CrMoC2 (space group R-3m, No. 166) by DFT-LDA => net magnetic moment μ 0.37 Bohr magnetons per atom